DFT results

crystal	space group	system	theory	remark	result	lab value
V5RuGe2	P-4m2	-2.4% uniaxial strain along [100], other dimensions held	HSE03	-	density of states within about 0.2 eV of the Fermi energy 0.408 states/eV per atom; elastic strain energy 10.15 meV/atom; uniaxial stress σ (positive in tension) -10.82 GPa	-
PbIBr2	C2/m	-	HSE06+D3	-	theoretical density 4.241 g/cm³; mean NN distance 2.611 Å; cell parameter a 7.430 Å; lattice parameter b 12.46 Å; lattice parameter c 8.904 Å; lattice parameter β (conventional cell) 110.2 deg	-
Hf4MoGe3	I4/mcm, no. 140	-	GGA-PBEsol	-	compression modulus 161 GPa	-
Pd2AuTe6	P-31m, no. 162	(0001)-plane biaxial strain: +2.4%	r²SCAN+rVV10	-	volume per atom 25.4 Å^3/atom	-
TaNiPt	C2/m, no. 12	-	r²SCAN	-	density of states within about 0.4 eV of the Fermi energy 0.406 states/eV per atom	-
Fe3Co4Mn3	P3m1, no. 156	-	r²SCAN	-	volume per atom 12.4 Å^3/atom	-
UCo4Sn	F-43m	+0.5% uniaxial strain along [111]	WC	-	density of states within about 0.2 eV of the Fermi energy 1.255 states/eV per atom	-
HfAgSi2	P4/nmm, no. 129	-	r²SCAN	-	compression modulus 129 GPa	-
C6H4ClNO	P2_1, no. 4	P = 1.5 GPa	r²SCAN+D4	-	volume per atom 10.2 Å^3/atom	-
manganese selenide	P6_3/mmc, no. 194	-	revTPSS	-	magnetic moment per atom 0.00 μB per atom	-
Pb6SnO8	Fm-3m, no. 225	-	GGA-PBEsol	without LO-TO splitting	highest phonon wavenumber at q = 0 (without LO–TO splitting) 478 cm^-1	-
Ag8Fe	I4/mmm	-	SevenNet-l3i5 (machine-learned potential)	not the ground state	compression modulus 104 GPa	-
CuInSnTeSe3	P1, no. 1	-	GLLB-SC	-	calculated E_g (direct) 1.037 eV	-
spinel-type lithium molybdate	-	-	HSE	-	calculated E_g (direct) 5.645 eV	-
Ca2Al2S5	P-3m1, no. 164	lattice fixed to that of Ca2Al2Se5	rev-vdW-DF2	-	C44 3.58 GPa	-
SC16 gallium arsenide	Pa-3, no. 205	-	r²SCANh	-	calculated VBM–CBM gap 0.20 eV	GaAs (cubic, F-43m): band gap = 1.35 eV